Simulation summary

a 3-atom Ag cluster on Si(111), with one CH3 on each top Si atom, lowest form found, unreacted with the surface | r2SCAN+rVV10 (remark: this method missed its lab check) | cluster binding energy per atom vs. separated adatoms on the surface (positive = bound): 0.93 eV | formation energy per atom relative to the bulk metal: 1.99 eV | mean adsorption energy per atom relative to free atoms (positive = exothermic): 1.18 eV